DFT results

According to transition-state theory on rev-vdW-DF2//r2SCAN+rVV10, the reaction MoO2Br* + H2 → MoHO2* + HBr on CH3-terminated a-SiO2 (a proxy for SiOCH, with Si-CH3 and OH coverages of 2.8 and 1.4 nm⁻², respectively) holding the species formed in O-H* + MoO2Br2 → O-MoO2Br* + HBr (supercell area 1.45 nm², p_gas = 10 Pa) (remark: not checked against measurements; one patch of a glass that a learned potential made; the slab may have a lower form) has an Arrhenius activation energy of the surface reaction starting from the adsorbed state at 250 °C of 1.43 eV, a common logarithm of the forward reaction rate coefficient (per second, from the adsorbed state) at 250 °C of -4.0, a log10 of the rate constant of the reverse reaction in s⁻¹ at 250 °C of 9.5, an Arrhenius desorption energy E_des of the gaseous product, T = 250 °C of 0.23 eV, a log10 k_des (k_des in s⁻¹) for the gaseous product at 250 °C of 12.3 and a log10 γ (γ = reaction probability per collision) at 250 °C of -16.6.